Task: estimate the DFT (r2SCAN) result for ordered Hg0.75Zn0.25S0.25Te0.75 (space group #160).
Answer: volume 31.1 Å³/atom

Task: estimate the PBE0-1/3 result for Ag2CdSiS4 (space group #31).
Answer: volume 22.4 Å³/atom

Q: What does mBEEF give for ZnPt2Ga (space group I4/mmm)?
A: The volume is 14.0 Å³/atom.

Task: estimate the MACE-MPA-0 (machine-learned potential) result for Pd7Ir (space group Fm-3m).
Answer: volume 15.2 Å³/atom